DFT results

- Zr5Ga3, (101) film, about 7 Å thick, with Al for the outermost Ga: PBEsol WF 3.79 eV
- As₄Y₃Zr (space group Cmmm, no. 65), Zn-on-As substitution (next to 4 Y and 2 Zr), 1 out of 16: PET-MAD-S 1.6 (machine-learned potential) substitutional energy 3.37 eV
- CuInMn₂Se₄ (space group I4̄2m, no. 121), neutral Cu antisite on the Se site, supercell size: 32 atoms, reference: pure elements: r²SCAN (remark: doubtful: it includes the strain energy of another functional's geometry) ΔEf 3.21 eV
- CsFI (space group I4/mmm, no. 139), (001) face, 10.5 Å thick film: r²SCAN surface energy σ 1.04 J m-2